DFT results

Crystal	Space group	Functional	Computed band gap [eV]
Hf2S4Se2Ti	P3m1, No. 156	r2SCANh	0.80